Computed values

[ωB97M-V/SMD//B3LYP-D4] neutral aqueous hydrolysis of SiF3–OSiH3 (a cluster mimicking SiO2) at the Si–O bond, in neat water with 2 additional explicit waters, associative route (remark: this method missed its lab check): effective activation Gibbs energy at 25 °C (maximum rise above the lowest preceding minimum, reactants included) = 31.9 kJ/mol, log10(k_Eyring/s⁻¹) per bond at 25 °C in pure water = 7.2
[RPBE on r2SCAN geometries] Ni3Si (Pm-3m), interstitial Ti (remark: not checked against measurements; it pushes an atom of Ni off its site): E_sol(Ti) vs. bulk Ti = 2.63 eV
[rev-vdW-DF2] bond scission HCOOH(a) → HCOO(a) + H(a) on Mo(321) with an ethylbenzene adlayer of 1.2 molecules/nm², 1.67 nm² cell, PhEt: ethylbenzene (remark: not checked against measurements): energy of reaction with all species adsorbed separately = -1.36 eV
[r2SCAN+rVV10] one H2 molecule on free-standing graphene with a divacancy whose 4 rim atoms each carry one H, at the maximum of the minimum-energy path through the sheet: ω_max of the guest (harmonic, fixed sheet) = 4235 cm-1, wavenumber of the guest's 2nd highest vibration in the harmonic approximation (sheet immobilised) = 1049 cm-1, fixed-sheet ν̃_harm of the 3rd highest guest mode = 954 cm-1, adsorbate harmonic frequency with the sheet frozen (4th highest mode) = 728 cm-1, adsorbate harmonic frequency with the sheet frozen (5th highest mode) = 165 cm-1, imaginary vibrational frequency along the pathway with the membrane atoms frozen = 465 cm-1
[DFT (r2SCAN)] beryllium telluride (BeTe) (F-43m), under [110] uniaxial tensile stress: deformation energy ΔE at 15% strain in tension = 121.0 meV atom⁻¹, deformation energy ΔE at 17.5% strain in tension = 155.3 meV atom⁻¹, deformation energy ΔE at 20% strain in tension = 191.3 meV atom⁻¹, deformation energy ΔE at 22.5% strain in tension = 228.1 meV atom⁻¹, deformation energy ΔE at 25% strain in tension = 265.2 meV atom⁻¹, deformation energy ΔE at 27.5% strain in tension = 301.9 meV atom⁻¹
[r2SCAN-D4 on a saddle from the learned potential OrbMol-v2] gas-phase ligand exchange VOCl3 + Al(N(CH3)2)3 → VO(N(CH3)2)Cl2 + Al(N(CH3)2)2Cl (remark: not checked against measurements; DFT didn't confirm this saddle): TS electronic energy relative to the isolated reactants (singlet surface, step 2 of 2) = -123.0 kJ/mol
[rev-vdW-DF2] elementary step HCOOH* → CHOH* + O* on CO-covered Ir(111) with 7.8 preadsorbed CO per nm², surface cell area 1.03 nm² (remark: not checked against measurements; the layer rearranges into a higher form than its reference, and a lower one may exist): energy of reaction with all species adsorbed separately = 0.71 eV
[r2SCAN+rVV10] hydroxylated α-cristobalite SiO2(101) (single silanols, 4.9 OH/nm²), band of the antisymmetric C-H stretch of CH3 bonded to C (2 modes per cell) at the reacting site before the step O-Hf(NEtMe)(OH)2* + H2O → O-Hf(OH)3* + HNEtMe (earlier: Hf(NEtMe)4 binds at O-H and loses NEtMe as HNEtMe, then H2O replaces the grafted group's NEtMe with OH, releasing HNEtMe (twice)), cell area 1.6 nm² (remark: such values missed their lab check in r2SCAN+rVV10): position of the band's lowest-lying mode in the harmonic approximation = 3091 cm-1, position of the band's highest-lying mode in the harmonic approximation = 3101 cm-1, ω_harm for an E-field along the surface normal = 3091 cm-1, ω_harm (E ∥ surface) = 3100 cm-1